Calculated properties

A vacant Ge site in Sr5Ge2N6 in C2/c, no. 15 was studied in r2SCAN with HSE06 band edges, where its trap level E_t − E_v (0/-1) equals 2.00 eV and its trap depth E_c − E_t (0/-1) equals 0.50 eV.

Within HSE06 hybrid DFT, S-site N in PbFCl-type NdSF (remark: 4f levels left out) is found to have a trap level E_t − E_v (+2/+1) of 0.93 eV, a trap depth E_c − E_t (+2/+1) of 1.23 eV, a trap level E_t − E_v (+1/-1) of 1.18 eV and a trap depth E_c − E_t (+1/-1) of 0.98 eV.